DFT results

K(NH3)2Br in C2/c, no. 15 was studied in r2SCAN+rVV10, where its monolayer electron affinity equals 1.18 eV, its monolayer thickness between outermost atomic centers equals 5.57 Å, its center-to-center distance between adjacent layers in the bulk equals 6.81 Å and its shortest interlayer contact equals 2.39 Å.

Within r2SCAN+rVV10, NaZn2(SO3)2(OH)·H2O in P-1, no. 2 is found to have a monolayer electron affinity of 0.86 eV, a monolayer thickness between outermost atomic centers of 7.45 Å, a center-to-center distance between adjacent layers in the bulk of 6.66 Å and a shortest interlayer contact of 1.75 Å.

Within r2SCAN+rVV10, Bi2Te2Se in R-3m, no. 166 is found to have a monolayer electron affinity of 4.49 eV, a monolayer thickness between outermost atomic centers of 7.24 Å, a layer strain upon isolation from the bulk of -0.4 %, a center-to-center distance between adjacent layers in the bulk of 10.31 Å and a shortest interlayer contact of 3.98 Å.

Within r2SCAN+rVV10, C7H14ClN10O6Sm in P-1, no. 2 (remark: 4f levels left out) is found to have a monolayer electron affinity of 1.66 eV, a monolayer thickness between outermost atomic centers of 9.29 Å, a center-to-center distance between adjacent layers in the bulk of 8.30 Å and a shortest interlayer contact of 1.87 Å.

C12H10CoN6O6 in P2_1/c, no. 14 was studied in r2SCAN+rVV10, where its monolayer electron affinity equals 3.34 eV, its M_tot (monolayer) equals 3 μB per formula unit, its monolayer thickness between outermost atomic centers equals 4.71 Å, its center-to-center distance between adjacent layers in the bulk equals 4.87 Å and its shortest interlayer contact equals 1.72 Å.

Within r2SCAN+rVV10, TlInGe2Cl8 in P-1 is found to have a monolayer electron affinity of 3.15 eV, a monolayer thickness between outermost atomic centers of 5.60 Å, a center-to-center distance between adjacent layers in the bulk of 6.23 Å and a shortest interlayer contact of 3.37 Å.

lead sulfide in Pnma, no. 62 was studied in r2SCAN+rVV10, where its monolayer electron affinity equals 2.53 eV, its monolayer thickness between outermost atomic centers equals 2.87 Å, its center-to-center distance between adjacent layers in the bulk equals 5.89 Å and its shortest interlayer contact equals 3.38 Å.

AuAsTe in Pca21 was studied in r2SCAN+rVV10, where its monolayer electron affinity equals 3.82 eV, its monolayer thickness between outermost atomic centers equals 1.96 Å, its center-to-center distance between adjacent layers in the bulk equals 4.15 Å and its shortest interlayer contact equals 3.41 Å.